{"compound": "V_O–NH complex near the o-HfO2(100)/a-SiO2 interface", "system": "0.3 Å into the orthorhombic HfO2 from interface 1", "method": "HSE06 hybrid DFT", "remark": "one site in one model; the passivant doesn't stay bonded at the defect; includes a wider rearrangement of the stack; its depth differs with its charge; this method missed its lab check", "trap energy above the o-HfO2 valence band maximum, +4/+3 transition [eV]": 1.09, "trap energy above the o-HfO2 valence band maximum, +3/0 transition [eV]": 1.75}